Within PET-OMat-S+D3(BJ) (machine-learned potential), CdMgO6Zn4 (space group Pmm2) is found to have a bulk modulus B of 125 GPa. Within DFT-r2SCAN, ordered Cd0.5Zn0.5CuO2 (space group P-42m) is found to have a bulk modulus B of 127 GPa. AlCuMg (space group I4mm) was studied in DFT-PBEsol, where its bulk modulus B equals 77 GPa. Within DFT-PBEsol, CuNiTaW (space group Pmmm) is found to have a bulk modulus B of 238 GPa. Within PBEsol+SOC, AgAlCl6CsFr (space group F-43m) is found to have a bulk modulus B of 33 GPa. CaMg7O8 (space group P3m1) was studied in DFT-r2SCAN, where its bulk modulus B equals 110 GPa. Within PET-OMAD-S (machine-learned potential), Br2CsIn (space group R-3m) is found to have a bulk modulus B of 16 GPa. ordered In0.2Al0.8P0.2Sb0.8 (space group R3m) was studied in MACE-MPA-0 (machine-learned potential), where its bulk modulus B equals 52 GPa. BaMn2SbAs (space group I4mm) was studied in DFT-r2SCAN (remark: not the ground state; doubtful: it relaxed to a cell whose proportions differ from the given one's by over 8%), where its bulk modulus B equals 39 GPa. Within DFT-PBEsol, C2Sc2Ti (space group C2/c) is found to have a bulk modulus B of 131 GPa. Within PET-OMAD-S (machine-learned potential), CsKS (space group P4/nmm) is found to have a bulk modulus B of 18 GPa. Within DFT-PBEsol, CMoSiW (space group Pmm2) is found to have a bulk modulus B of 265 GPa. ZnHgS2 (space group I-42d) was studied in CAM-B3LYP, where its bulk modulus B equals 70 GPa. CuAgAl2Se4 (space group I-4) was studied in DFT-PBEsol, where its bulk modulus B equals 68 GPa. MnGaAl2 (space group I4/mmm) was studied in DFT-HSE06 (remark: doubtful), where its bulk modulus B equals 70 GPa. Al5As3N2 (space group I-4m2) was studied in DFT-PBEsol, where its bulk modulus B equals 107 GPa.